Calculated properties

When the Ru(0001) surface carrying 7.9 adsorbed chlorine atoms per nm², with no termination before adsorption (0.76 nm² surface cell) is calculated with r²SCAN+rVV10 (remark: from a provisional projection), the mean ICOHP of the intact back bonds to Ru before the modification (surface Ru bonded to 1 Cl of the added atoms) is -1.57 eV and the mean ICOHP of the intact back bonds to Ru after the modification (surface Ru bonded to 1 Cl of the added atoms) is -1.51 eV.

When initially bare RuAl(110), after adsorbing 4.0 S per nm² (1.00 nm² cell) is calculated with r²SCAN+rVV10 (remark: from a provisional projection; r2SCAN+rVV10's magnetism here may be an artefact), the mean ICOHP of the intact back bonds to Ru before the modification (surface Al bonded to 2 S of the added atoms) is -1.89 eV and the mean ICOHP of the intact back bonds to Ru after the modification (surface Al bonded to 2 S of the added atoms) is -1.46 eV.